With transition-state theory on HSE06-D3(BJ)//r²SCAN+rVV10 with a ωB97M-V cluster correction, we obtain for the etch step (*O)3SiF + CH3F(g) → (*O)2SiF2 + *OCH3 (CH3F breaking the Si-O back bond) on amorphous SiO2 slab carrying 4.1 F atoms per nm² of surface (at the Si atom initially bonded to one F (1.56 Å) and three O (1.61, 1.62, 1.64 Å), 1.61 Å bond cleaved, 1.45 nm² surface cell) (remark: r2SCAN+rVV10 missed its lab check on barriers; one patch of a glass that a learned potential made; one site of one small amorphous model; other bonds change too; the surface is metastable, as it has a lower form) a log10 of the rate of crossing the barrier in s⁻¹ (from the gas at 1 Torr, per free site, 25 °C) of -40.1, a log10 of the rate of crossing the barrier in s⁻¹ (from the gas at 1 Torr, per free site, 250 °C) of -22.0, a log10 of the rate of crossing the barrier in s⁻¹ (from the gas at 1 Torr, per free site, 600 °C) of -12.1, a log10 of the rate constant of crossing the barrier in s⁻¹ (from the adsorbed state, 25 °C) of -34.4, a log10 of the rate constant of crossing the barrier in s⁻¹ (from the adsorbed state, 250 °C) of -14.6 and a log10 of the rate constant of crossing the barrier in s⁻¹ (from the adsorbed state, 600 °C) of -4.0.

With transition-state theory on rev-vdW-DF2//r²SCAN+rVV10, we obtain for the reaction Si-H* + VOCl3 → Si-VOCl2* + HCl (ligand exchange on a hydrogen-ended surface) on H-terminated Si(100)-(2×1) with one H per dimer atom (1.18 nm² simulation cell) (remark: not checked against measurements) a log10 of the rate of crossing the barrier in s⁻¹ (from the gas at 1 Torr, per free site, 100 °C) of -12.0, a log10 of the rate of crossing the barrier in s⁻¹ (from the gas at 1 Torr, per free site, 200 °C) of -9.1, a log10 of the rate of crossing the barrier in s⁻¹ (from the gas at 1 Torr, per free site, 300 °C) of -7.3, a log10 of the rate of crossing the barrier in s⁻¹ (from the gas at 1 Torr, per free site, 400 °C) of -5.9, a log10 of the rate constant of crossing the barrier in s⁻¹ (from the adsorbed state, 100 °C) of -4.7 and a log10 of the rate constant of crossing the barrier in s⁻¹ (from the adsorbed state, 200 °C) of -1.0.

With transition-state theory on ωB97M-V//r²SCAN+rVV10 with a CCSD(T) cluster correction, we obtain for the reaction N-Zr(NMe2)3* + NH3 → N-Zr(NH2)(NMe2)2* + HNMe2 (co-reactant's ligand exchange; following N-H* + Zr(NMe2)4 → N-Zr(NMe2)3* + HNMe2; the grafted Zr is bonded to one NH and one NH2 of the surface) on β-Si3N4(0001) with 6.0 surface NH2 and 6.0 surface NH species per square nanometre (1.50 nm² simulation cell) (remark: r2SCAN+rVV10 missed its lab check on barriers) a log10 of the rate of crossing the barrier in s⁻¹ (from the gas at 1 Torr, per free site, 100 °C) of -4.6, a log10 of the rate of crossing the barrier in s⁻¹ (from the gas at 1 Torr, per free site, 200 °C) of -3.4, a log10 of the rate of crossing the barrier in s⁻¹ (from the gas at 1 Torr, per free site, 300 °C) of -2.6, a log10 of the rate of crossing the barrier in s⁻¹ (from the gas at 1 Torr, per free site, 400 °C) of -2.0, a log10 of the rate constant of crossing the barrier in s⁻¹ (from the adsorbed state, 100 °C) of -1.3 and a log10 of the rate constant of crossing the barrier in s⁻¹ (from the adsorbed state, 200 °C) of 1.4.

With transition-state theory on rev-vdW-DF2//r²SCAN+rVV10, we obtain for the etch step Cl2(g) → Cl (on a further Ge) + Cl (on the site's neighbour Ge), with the surface's Ge-Ge and Ge-Ge parted, and Ge-H formed (the first reaction of Cl2 near the Ge-Ge back bond of (*Ge)3GeH) on Ge(111), with one H on each top Ge atom (1.25 nm² cell) (remark: r2SCAN+rVV10 missed its lab check on barriers; a lower path may exist; another bond may react more easily) a log10 of the rate of crossing the barrier in s⁻¹ (from the gas at 1 Torr, per free site, 25 °C) of 3.1, a log10 of the rate of crossing the barrier in s⁻¹ (from the gas at 1 Torr, per free site, 250 °C) of 2.8, a log10 of the rate of crossing the barrier in s⁻¹ (from the gas at 1 Torr, per free site, 600 °C) of 2.9, a log10 of the rate constant of crossing the barrier in s⁻¹ (from the adsorbed state, 25 °C) of 8.1, a log10 of the rate constant of crossing the barrier in s⁻¹ (from the adsorbed state, 250 °C) of 9.9 and a log10 of the rate constant of crossing the barrier in s⁻¹ (from the adsorbed state, 600 °C) of 10.9.